BaAg10Zn2 (P-1) by rev-vdW-DF2 → average DOS within approximately ±0.4 eV of the Fermi level 0.333 states/eV per atom